DFT results

monoclinic ordered AlP0.5As0.5 (010) surface [No. 8], 9.9 Å film
functional: PBE
ionization energy: 5.51 eV